DFT results

r2SCAN+rVV10 run on La3YSc3Se8 [R-3m] finished: ħω_p (intraband, unscreened) = 3.43 eV, minimum unscreened plasma energy over polarizations = 3.08 eV, ħω of the lowest plasmon = 11.11 eV, total solar absorptance of an opaque surface = 55 %, visible light transmittance of a 10 nm film = 83 %, width of the hyperbolic region = 0.00 eV
DFT-r2SCAN run on Ba2RhHfO6 [Fm-3m] finished: density of states at the Fermi level = 0.41 per eV per atom
DFT-r2SCAN run on Cs3Na(CO3)2 [P-3m1] finished: DOS effective mass md* of the conduction band = 0.56 mₑ, effective DOS Nc (T = 300 K) = 1.1e+19 cm⁻³, spacing of the two lowest CBs = 1.15 eV, mh = 10 mₑ, mdh* = 9.5 mₑ, effective density of states at the valence band edge at 300 K = 7.3e+20 cm⁻³
r2SCAN+rVV10 run on CsLiNd2Se4 [Cmcm] finished: formation energy from the elements = -2.0 eV atom⁻¹
DFT-r2SCAN run on Sr2Ni2In [Immm] finished: resistivity × MFP, worst axis = 44.2 ×10⁻¹⁶ Ω m², degree of spin polarization of the current = -2 %
r2SCAN+rVV10 run on La2AsSe [R-3m] finished: principal EFG component Vzz at the La site = 0.42 ×10²¹ V/m², asymmetry parameter of the electric field gradient at La = 0.00, unsigned quadrupole coupling constant (QCC) of La = 2.09 MHz, highest ν_NQR(La) = 0.447 MHz, principal EFG component Vzz at the As site = 1.09 ×10²¹ V/m², asymmetry parameter of the electric field gradient at As = 0.00
DFT-r2SCAN run on V4Mo3Ru [P4/mmm] finished: avg. Im ε_inter for λ from 800 to 2500 nm = 47
DFT-r2SCAN run on Ca2Pd2Ag [Immm] finished: 450 nm reflectance = 45 %, 550 nm reflectance = 51 %, 633 nm reflectance = 47 %, 650 nm reflectance = 49 %